r2SCAN with HSE06 band edges gives an YZn/GaN(10-10) Schottky contact (remark: this method failed its lab check) an n-type Schottky barrier height of 0.58 eV and a p-type Schottky barrier height of 2.57 eV.